DFT results

With rev-vdW-DF2, we obtain for triclinic Ga4Al3As7 (gallium aluminum arsenide) [P1, No. 1] (remark: doubtful: it includes the strain energy of another functional's geometry) an energy of formation of -0.39 eV per atom.
Calculations on triclinic AgAu3O4 (silver gold oxide) [P-1, No. 2] (57% unlike-species pairs, P-1 ordering) with r²SCAN yield a density of states within about 0.4 eV of the Fermi level of 0.365 states/eV per atom and an energy relative to the P-1 order with 46% unlike pairs of 3.362 meV/atom.
With r²SCAN, we obtain for orthorhombic Zr5In3 intermetallic [Cmmm, No. 65] an energy of formation of -0.33 eV per atom.
Calculations on orthorhombic barium indium oxide (uniaxial strain ε = +2% along [010]) with SevenNet-0+D3(BJ) (machine-learned potential) yield an energy relative to the unstrained cell of 1.884 meV/atom and a uniaxial stress, positive in tension of 1.761 GPa.
With PBEsol, we obtain for Mg3La2O6 [R3m] (remark: doubtful) a mean electronic relative permittivity of 4.010 and a long-wavelength refractive index (mean over directions) of 2.002.
Calculations on trigonal InAl5SbAs5 [P3m1, No. 156] (at 2 GPa) with PBE0 yield a calculated smallest direct gap of 1.954 eV and a median energy of the optical transitions of 5.566 eV.
Calculations on rhombohedral Ge3AsO4F3 [R3, No. 146] (at 2 GPa) with PBEsol yield a volume of 15.0 Å³ per atom.
With PBEsol, we obtain for tetragonal Re2Co2Pd2GaAl [P-4m2, No. 115] a transverse speed of sound in a polycrystal of 2.131 km/s and an elastic Debye temperature of 303.2 K.